Calculated properties

GeSi$_4$Sn (space group Cm, monoclinic) | PBEsol (remark: doubtful: the gap is so narrow that the bands may be inverted) | conduction-band effective mass 0.26 m_0
CdMg$_2$O$_3$ (110) surface (space group I4/mmm, tetragonal), 8.9 Å thin film | PBE | calculated band gap 1.48 eV
ordered In$_{0.2}$Al$_{0.8}$N (space group R-3m, rhombohedral) | r2SCAN | length of lattice vector a 2.941 angstrom | c-axis length 36.41 angstrom
NaCd (space group Pmmn), (010) surface, 7.8 Å film | LDA | WF 2.69 eV
N$_8$Sc$_7$Y (space group C2/m, monoclinic), O-on-N substitution (ON) (site 3 of 4), 6.25% O doping | AM05 | D(E) averaged from about 0.4 eV below to about 0.4 eV above E$_F$ 0.075 states/eV per atom
Co$_2$Mn$_3$Ni$_7$ (space group P2/m, monoclinic), neutral Ni monovacancy (VNi) (site 5 of 5), 24-atom host supercell | r2SCAN | D(E) averaged from about 0.4 eV below to about 0.4 eV above E$_F$ 0.707 states/eV per atom | spin polarisation of the electronic states near the Fermi level -46.75 % | total spin moment per cell 38.12 μB | maximum spin magnetic moment on a single atom 3.617 μB
Al$_3$As$_5$Ga$_3$Sb (space group P3m1, trigonal), P-on-As substitution (PAs) (site 3 of 5), sublattice concentration 1/15 | PBE (remark: doubtful) | substitution energy -0.08 eV
HfSSe (space group P3m1, trigonal), 2D form, layer count 3 | PET-MAD-S 1.6+D3(BJ) (machine-learned potential) | cleaving energy 0.35 J m⁻²
Au3TaS2Te2 (space group Cmm2), Nb substituting for Ta, under -0.8% of biaxial strain in the (010) plane (on the ordered crystal's own axes), 1 in 4 | LDA | substitution energy -0.20 eV
ZrTiS3Se (space group P3m1), P substituting for S (site 2 of 3), 1 in 12 | rev-vdW-DF2 (remark: doubtful) | D(E) averaged from about 0.4 eV below to about 0.4 eV above E$_F$ 0.321 states/eV per atom
ordered NiGe$_{0.5}$Si$_{0.5}$ (010) surface (space group P2$_1$/m, monoclinic), 6.7 Å thin film | PBEsol | E$_{surf}$ 1.89 J m⁻²
HfMoZrTi2N5 (space group Cm) | r2SCAN | D(E) averaged from about 0.4 eV below to about 0.4 eV above E$_F$ 0.376 states/eV per atom
C$_3$Hf$_2$Ti (10-10) surface (space group P-3m1, trigonal), 5.6 Å thin film | PBE | calculated band gap 0.00 eV
C$_2$HfSi (11-20) surface (space group R3m, rhombohedral), 8.2 Å thin film | PBEsol | E$_{surf}$ 1.66 J m⁻²
Fe$_2$Ni$_3$ (100) surface (space group C2/m, monoclinic), 7.2 Å thin film | PBEsol (remark: doubtful: it includes the strain energy of another functional's geometry) | E$_{surf}$ 3.00 J m⁻²
GeSi$_3$Sn$_2$ (100) surface (space group Imm2, orthorhombic), hydrogen-terminated film, 8.2 Å thick | revPBE | calculated lowest direct bandgap 0.951 eV